Relaxed structures from a DFT study of cleavage through a sheet of Al on Cu sites in the (100) plane of Cu (Fm-3m); 3.92 Al per nm² or 1 per 4 primitive cells of the plane, neutral cell, cut between atomic planes 1.79 Å apart

They can include metastable forms, forms that only their symmetry keeps from distorting, and reference structures, such as a clean host or a free molecule. Many lattices were held, and may come from another functional. Learned potentials proposed many of the starting structures, and made any amorphous part.

A slab (1 Al and 31 Cu atoms), relaxed in r2SCAN with the first 8 atoms held:
32
Lattice="5.0534 0 0 0 5.0534 0 0 0 25" pbc="T T F"
Cu 0 0 11.61
Cu 2.527 0 11.61
Cu 0 2.527 11.61
Cu 2.527 2.527 11.61
Cu 1.263 1.263 13.397
Cu 3.79 1.263 13.397
Cu 1.263 3.79 13.397
Cu 3.79 3.79 13.397
Cu 1.263 1.263 6.292
Cu 3.79 1.263 6.292
Cu 1.263 3.79 6.292
Cu 3.79 3.79 6.292
Cu 0 0 8.021
Cu 2.527 0 8.021
Cu 0 2.527 8.021
Cu 2.527 2.527 8.021
Cu 1.263 1.263 9.818
Cu 3.79 1.263 9.818
Cu 1.263 3.79 9.818
Cu 3.79 3.79 9.818
Cu 0 0 15.195
Cu 2.527 0 15.189
Cu 0 2.527 15.189
Cu 2.527 2.527 15.176
Cu 1.268 1.268 16.975
Cu 3.786 1.268 16.975
Cu 1.268 3.786 16.975
Cu 3.786 3.786 16.975
Cu 2.527 0 18.732
Cu 0 2.527 18.732
Cu 2.527 2.527 18.742
Al 0 0 18.8

A periodic cell of the crystal with a sheet of the guest (AlCu31), relaxed in r2SCAN with its height free:
{"group": "P4/mmm", "cell": {"a": 5.053, "c": 14.417}, "sites": [["Al", "1b", 0, 0, 0.5], ["Cu", "1a", 0, 0, 0], ["Cu", "1c", 0.5, 0.5, 0], ["Cu", "1d", 0.5, 0.5, 0.5], ["Cu", "2e", 0, 0.5, 0.5], ["Cu", "2f", 0, 0.5, 0], ["Cu", "2g", 0, 0, 0.248], ["Cu", "2h", 0.5, 0.5, 0.248], ["Cu", "4i", 0, 0.5, 0.2485], ["Cu", "8r", 0.2499, 0.2499, 0.1241], ["Cu", "8r", 0.2506, 0.2506, 0.3731]]}
